Simulation summary

Q: What does r2SCAN give for an In atom (neighbours O at 2.09, 2.14, 2.17, 2.19, 2.22 and 2.50 Å; nearest metal Zn at 2.96 Å; 4.31 Å from the defect) at an O vacancy holding one H (charge 0; as H on metal; the missing O was bonded to 3 In and 1 Ga; nearest metals Ga at 1.9 Å, In at 2.3 Å, In at 2.5 Å, In at 2.8 Å and In at 2.9 Å) in low-density non-crystalline InGaZnO4 (mass density 5.53 g/cm³) (remark: not checked against measurements; a learned potential made the glass; this method's Ga and In couplings were 30 to 70% too small in two measured radicals; the isotropic part lacks core polarization; this form is never the stable one in HSE06)?
A: The isotropic hyperfine interaction with the indium-115 nucleus is 35.2 MHz, the principal hyperfine parameter Aii of ¹¹⁵In (smallest in magnitude) is 33.0 MHz, the intermediate-magnitude principal value of the ¹¹⁵In hyperfine tensor is 33.3 MHz and the ¹¹⁵In hyperfine coupling tensor principal component (largest in magnitude) is 39.3 MHz.